DFT results

GGA-PBEsol gives a (11-20)-oriented surface of hexagonal ZrSc3 (P-6m2) (9.8-Å-thick slab) a D(E) averaged from about 0.2 eV below to about 0.2 eV above E_F of 1.743 states/eV per atom. r²SCAN predicts that a (1 1 0)-oriented surface of tetragonal Al3RhRu2 (P4/mmm) (8.4-Å-thick slab) has a D(E) averaged from about 0.2 eV below to about 0.2 eV above E_F of 0.671 states/eV per atom. r²SCAN predicts that the (110) surface of Fe4CoAl (P4/mmm) (7.9 Å film) has a D(E) averaged from about 0.2 eV below to about 0.2 eV above E_F of 0.583 states/eV per atom, a spin polarisation of the electronic states near the Fermi level of -47.55 % and a highest spin magnetic moment among all atomic sites of 2.994 Bohr magnetons. LDA gives a (10-11)-oriented surface of rhombohedral Cu7Au6 (R-3m) (12.6-Å-thick slab) (remark: doubtful) a D(E) averaged from about 0.2 eV below to about 0.2 eV above E_F of 0.323 states/eV per atom.